DFT results

V$_{\mathrm{Ge}}^{0}$ (site 4 of 4) in triclinic Sn$_{3}$Ge$_{4}$Si$_{5}$ in P1 (supercell of 24 atoms) was studied in HSE06 hybrid DFT, where its density of states within about 0.4 eV of the Fermi level equals 0.153 states/eV per atom.

orthorhombic BaCuMnSe$_{3}$ (barium copper manganese selenide) in Cmcm was studied in r²SCAN+rVV10, where its density of states within about 0.4 eV of the Fermi level equals 0.478 states/eV per atom, its spin polarisation near the Fermi level equals 70.29 % and its largest spin moment on one atom equals 4.250 μB.

Within HSE06 hybrid DFT, Br substituting for As (6-fold site) in WAs2 in C2/m (8.33% Br) is found to have a density of states within about 0.4 eV of the Fermi level of 0.342 states/eV per atom.

Within r²SCAN+rVV10, Fe$_{\mathrm{Pd}}^{0}$ in cubic Nb-Fe-Pd compound NbFe$_{4}$Pd in F$\bar{4}$3m (supercell of 24 atoms) is found to have a density of states within about 0.4 eV of the Fermi level of 0.737 states/eV per atom, a spin polarisation near the Fermi level of -45.04 %, a net spin moment of the cell of 37.99 μB and a largest spin moment on one atom of 3.116 μB.

Zr substituting for Y in Y2Al3Si2 in C2/m (1 in 8) was studied in DFT (PBEsol), where its density of states within about 0.4 eV of the Fermi level equals 0.278 states/eV per atom.

Within DFT (PBEsol), a neutral Hf vacancy (site 1 of 2) in ScHf2ZrN4 in P2/m (32-atom cell) is found to have a density of states within about 0.4 eV of the Fermi level of 0.231 states/eV per atom.

V$_{\mathrm{Ge}}^{0}$ (site 1 of 6) in triclinic Sn$_{4}$Ge$_{3}$ (tin germanide) in P1 (supercell of 28 atoms) was studied in HSE06 hybrid DFT (remark: doubtful: a label or description may not fit the structure that was computed), where its density of states within about 0.4 eV of the Fermi level equals 0.203 states/eV per atom.

Al$_{\mathrm{Hf}}^{0}$ in rhombohedral Al$_{4}$HfZr$_{2}$C$_{6}$ (aluminum hafnium zirconium carbide) in R$\bar{3}$m (supercell of 52 atoms) was studied in HSE06 hybrid DFT, where its density of states within about 0.4 eV of the Fermi level equals 0.129 states/eV per atom.

tetragonal La$_{4}$Pt$_{2}$Pd$_{6}$Al$_{7}$Ni in P$\bar{4}$2m (long dopant–dopant distance) was studied in r²SCAN+SOC, where its density of states within about 0.4 eV of the Fermi level equals 0.661 states/eV per atom.

Within r²SCAN+rVV10, Co$_{\mathrm{Ni}}^{0}$ in orthorhombic Ti$_{2}$CoNiSi$_{2}$ (titanium cobalt nickel silicide) in Pmc2$_{1}$ (supercell of 24 atoms) (remark: doubtful: the average over energy may be far from the value at the Fermi level itself, and can even change the other way) is found to have a density of states within about 0.4 eV of the Fermi level of 0.690 states/eV per atom.

Within HSE06 hybrid DFT, Be$_{\mathrm{Ru}}$ in orthorhombic RuB$_{2}$ (1 out of 8) is found to have a density of states within about 0.4 eV of the Fermi level of 0.142 states/eV per atom.

tetragonal Hf-Zr-Rh compound Hf$_{4}$ZrRh in P4/mmm was studied in DFT (PBEsol), where its density of states within about 0.4 eV of the Fermi level equals 1.067 states/eV per atom.

Cu$_{\mathrm{V}}^{0}$ in orthorhombic V-Cu-Al compound VCu$_{5}$Al$_{2}$ in Pmmm (supercell of 32 atoms) was studied in DFT (PBEsol), where its density of states within about 0.4 eV of the Fermi level equals 0.421 states/eV per atom, its spin polarisation near the Fermi level equals 5.30 % and its largest spin moment on one atom equals 1.263 μB.

AlB2-type MgB2 in P6/mmm was studied in r2SCAN meta-GGA, where its density of states within about 0.4 eV of the Fermi level equals 0.213 states/eV per atom.

Ge$_{\mathrm{Al}}$ in tetragonal CuAl$_{2}$O$_{4}$ (copper aluminum oxide) in I4$_{1}$/amd (1 out of 8) was studied in r2SCAN meta-GGA, where its density of states within about 0.4 eV of the Fermi level equals 0.248 states/eV per atom, its spin polarisation near the Fermi level equals -96.26 %, its net spin moment of the cell equals 3 μB and its largest spin moment on one atom equals 0.594 μB.

Ga$_{\mathrm{Sn}}$ (site 2 of 3) in tetragonal Ir-Sn compound Ir$_{5}$Sn$_{7}$ in I4mm (1 out of 21) was studied in HSE06 hybrid DFT, where its density of states within about 0.4 eV of the Fermi level equals 0.314 states/eV per atom.